AlNb (P-6m2) by PBEsol -> ρ 5.884 g/cm3, mean nearest-neighbour distance 2.852 Å, unit cell dimension a 2.912 Å, c 4.606 Å, Nb-site bond length averaged over the 12 nearest neighbours 2.882 Å
Mn6Sr2BaO12 (P3) by PBE+U -> largest on-site spin moment 4.010 μ_B
SnAl2BaO6 (R32) by SevenNet-0+D3(BJ) (machine-learned potential) -> V/N 11.2 Å3/atom
ordered Ba0.5Sr0.5HfO3 (P4/mmm) by r2SCAN (remark: doubtful: it includes the strain energy of another functional's geometry) -> E_f -3.71 eV/atom